Calculated properties

With r2SCAN+rVV10, we obtain for a single Ni adatom at a B step (with a triangular microfacet) of Zn(0001) (remark: a lower site may have been missed; the adatom is metastable, as it's lower once it enters or rearranges the surface) a first-neighbor distance to Zn at the foot of the step of 2.24 Å, an adatom Bader charge at the step's foot of -0.27 e and an absolute Hirshfeld spin moment at the foot of the step of 0.00 μB.